First-principles data

Mg4VO5 (I4/m)
functional: r²SCAN+U
Mg–O nearest-neighbor distance: 2.08 Å
V–O nearest-neighbor distance: 2.12 Å

RhPt (R-3m)
functional: DFT (r2SCAN)
electric field gradient (EFG) Vzz at rhodium nuclei: -2.02 ×10²¹ V/m²
EFG asymmetry parameter η at the Rh site: 0.00

CaCo(PO4)2 (C2/m)
functional: hybrid DFT (HSE06)
calculated single-spin-channel band gap: 2.84 eV

Bi2Hg3S2Cl8 (C2/m)
functional: r²SCAN+rVV10
number of 6s electrons per bismuth atom in filled states: 2.0
DOS-weighted average of E − E_VBM over occupied Bi 6s states: -8.90 eV
number of 6p electrons per bismuth atom in filled states: 1.8
number of 5d electrons per mercury atom in filled states: 9.9
DOS-weighted average of E − E_VBM over occupied Hg 5d states: -5.48 eV
number of 3p electrons per sulfur atom in filled states: 4.7

Al2SnBr8 (C2/m)
functional: r²SCAN+rVV10
hole eff. mass (2° from bc-plane normal): 1.3 m_0
hole effective mass along the b axis: 5.4 m_0
hole effective mass mh* at 2° from [001]: 12 m_0

YIrSn (P-62m)
functional: DFT (r2SCAN)
plasma energy: 3.38 eV
Fermi velocity vF (rms): 3.57 ×10⁵ m/s
bulk resistivity × electron mean free path: 18.2 ×10⁻¹⁶ Ω m²
lowest Drude plasma frequency: 2.85 eV
maximum plasma energy ħω_p: 4.25 eV
resistivity scaling figure of merit ρλ for the best axis: 11.7 ×10⁻¹⁶ Ω m²

ScRhIrSn (I-4m2)
functional: DFT (r2SCAN)
electric field gradient (EFG) Vzz at tin nuclei: 0.93 ×10²¹ V/m²
EFG asymmetry parameter η at the Sn site: 0.00

MgFeAlO4 (P4122)
functional: r²SCAN+U
electric field gradient (EFG) Vzz at magnesium nuclei: 0.52 ×10²¹ V/m²
EFG asymmetry parameter η at the Mg site: 0.24
absolute value of the nuclear quadrupole coupling constant of magnesium: 2.50 MHz
highest nuclear quadrupole resonance frequency of magnesium: 0.741 MHz
electric field gradient (EFG) Vzz at iron nuclei: 1.99 ×10²¹ V/m²
EFG asymmetry parameter η at the Fe site: 0.29